DFT results

monoclinic ordered CaZr<sub>0.5</sub>Ti<sub>0.5</sub>As<sub>2</sub> (space group P2/m); r²SCAN; CIELAB lightness L* 65; redness (a*) 7; colour coordinate b* -3; C*<sub>ab</sub> 8
NpOs2Si2 (space group I4/mmm); r²SCAN; CIELAB lightness L* 72; redness (a*) 0.00; colour coordinate b* 1; C*<sub>ab</sub> 2
orthorhombic Y<sub>2</sub>Pt<sub>4</sub>Ga<sub>5</sub> (space group Fmmm); r²SCAN; CIELAB lightness L* 76; redness (a*) 1; colour coordinate b* 6; C*<sub>ab</sub> 6
tetragonal Y<sub>2</sub>Ag<sub>2</sub>Au (space group I4/mmm); r²SCAN; CIELAB lightness L* 74; redness (a*) 4; colour coordinate b* 7; C*<sub>ab</sub> 8
CaNi4Sb12 (space group Im-3); r²SCAN; CIELAB lightness L* 81; redness (a*) 0.00; colour coordinate b* 0.00; C*<sub>ab</sub> 0.00
orthorhombic SrCa<sub>4</sub>Rh (space group Immm); r²SCAN; CIELAB lightness L* 79; redness (a*) 3; colour coordinate b* 9; C*<sub>ab</sub> 10
tetragonal ZrPd<sub>5</sub>Sn (space group P4/mmm); r²SCAN; CIELAB lightness L* 84; redness (a*) -3; colour coordinate b* 4; C*<sub>ab</sub> 5
monoclinic Hf<sub>6</sub>C<sub>3</sub>O<sub>2</sub>N (space group C2/m); r²SCAN; CIELAB lightness L* 86; redness (a*) -6; colour coordinate b* 26; C*<sub>ab</sub> 27